{"formula": "chalcopyrite MgSiAs2", "sg": "I-42d, #122", "xc": "r2SCAN with spin-orbit coupling", "valence-band-edge spin splitting calculated with r²SCAN [meV]": 0.000, "linear-in-k spin-splitting parameter of the valence band edge from r²SCAN [eV Å]": 0.18, "Rashba contribution to the spin texture at the valence band edge (r2SCAN) [%]": 0.00, "r2SCAN share of the spin texture along one axis near the VBM [%]": 50, "overall uniaxial spin fraction at the valence band maximum in r²SCAN [%]": 50}